Calculated properties

Li on the K site in K$_{2}$LiGaF$_{6}$ (space group Fm$\bar{3}$m) (under the most favorable growth conditions for the defect) was studied in r²SCAN with HSE06 band edges, where its defect formation energy ΔH$_{D}$,q (q = +1, E$_{F}$ = E$_{V}$) equals -1.04 eV, its defect formation energy ΔH$_{D}$,q (q = 0, E$_{F}$ = E$_{V}$) equals 0.71 eV, its defect formation energy ΔH$_{D}$,q (q = -1, E$_{F}$ = E$_{V}$) equals 9.24 eV and its defect formation energy ΔH$_{D}$,q (q = -2, E$_{F}$ = E$_{V}$) equals 16.78 eV. Within r²SCAN+rVV10, Pt$_{2}$TiS$_{6}$ (space group C2/m) is found to have a calculated monolayer band gap of 0.98 eV, a calculated monolayer direct band gap of 1.00 eV and a calculated single-layer band gap including spin-orbit interaction of 0.94 eV. Li replacing Zn in MgZnO$_{2}$ (space group R$\bar{3}$m) (under the most favorable growth conditions for the defect) was studied in r²SCAN with HSE06 band edges (remark: further charges may be stable), where its defect formation energy ΔH$_{D}$,q (q = +1, E$_{F}$ = E$_{V}$) equals 1.74 eV, its defect formation energy ΔH$_{D}$,q (q = 0, E$_{F}$ = E$_{V}$) equals 0.98 eV and its defect formation energy ΔH$_{D}$,q (q = -1, E$_{F}$ = E$_{V}$) equals 1.76 eV. A (110)-oriented surface of In$_{5}$Bi$_{2}$Te (space group Cm) (top layer a half layer of InBi, then In) was studied in r²SCAN+rVV10, where its E$_{vac}$ − E$_{F}$ equals 4.1 eV. Ag replacing Zn adjacent to an O-site vacancy in zinc(II) oxide was studied in r²SCAN, where its (2+/1+) charge transition level above the VBM equals -0.44 eV and its (1+/1-) charge transition level above the VBM equals 0.68 eV. Within r²SCAN+rVV10 with HSE06 band edges, Se on the S site in Bi$_{2}$Se$_{2}$S (space group R3m) (remark: further charges may be stable; Its formation energy is below zero at every Fermi level, so either the crystal takes up this defect in bulk, or a competing phase that would limit it isn't listed) is found to have a (4+/0) charge transition level above the VBM of 0.03 eV and a (4+/0) charge transition level below the CBM of 1.08 eV. Ta replacing Zr in 1T-zirconium(IV) sulfide was studied in HSE06 (remark: further charges may be stable), where its (1+/0) charge transition level above the VBM equals 1.31 eV and its (1+/0) charge transition level below the CBM equals 0.36 eV. N replacing Se in Cu$_{3}$Ga$_{3}$SiSe$_{8}$ (space group P$\bar{4}$) (4h site at (0.25, 0.25, 0.39)) was studied in DD-RSH-CAM (remark: further charges may be stable), where its (0/1-) charge transition level above the VBM equals 1.25 eV and its (0/1-) charge transition level below the CBM equals 1.28 eV. A (110)-oriented surface of MgIn$_{3}$ (space group Pm$\bar{3}$m) (top layer a half layer of In, then MgIn) was studied in r²SCAN, where its E$_{vac}$ − E$_{F}$ equals 3.9 eV. Within r²SCAN with HSE06 band edges, interstitial H in AgCuS (space group Pnma) is found to have a (1+/1-) charge transition level above the VBM of 0.61 eV and a (1+/1-) charge transition level below the CBM of 0.61 eV. The (100) surface of K3BS3 (space group P21/c) (ending in K over S) was studied in r²SCAN+rVV10, where its change in distance of the outermost K atoms from the slab midplane on relaxation equals 0.13 Å. A dilute Se dopant in niobium(II) sulfide (space group P$\bar{6}$m2) was studied in r²SCAN (remark: it replaces S; with a chemical potential of -2.21 eV for the replaced atom), where its solution energy relative to the elemental solute equals -1.27 eV. A (010)-oriented surface of rhodium diantimonide (space group P2$_{1}$/c) (top layer Sb, then Rh) was studied in r²SCAN, where its isotropic surface stress f (tensile positive) equals -0.1 N/m. Within r²SCAN, a (111)-oriented surface of C15 uranium dialuminide (top layer 3 Al, then U and, on the other side, top layer U, then Al) is found to have a γ$_{avg}$ of 1.42 J m⁻² and a mean tensile surface stress τ (in-plane average) of 1.5 N/m. Within r²SCAN+rVV10 with HSE06 band edges, Li in an interstitial position in Au$_{2}$(SeO$_{3}$)$_{2}$(SeO$_{4}$) (space group Cmc2$_{1}$) (equilibrated with the crystal's decomposition phases) (remark: further charges may be stable) is found to have an E$_{form}$ (E$_{F}$ at midgap) of 0.09 eV. Within r²SCAN with HSE06 band edges, Sr replacing Ag in Ag$_{2}$BiSbSe$_{4}$ (space group Imma) (lattice site 4a (0 0 0), growth environment most favourable for its incorporation) (remark: further charges may be stable) is found to have an E$_{form}$ (E$_{F}$ at midgap) of 0.54 eV.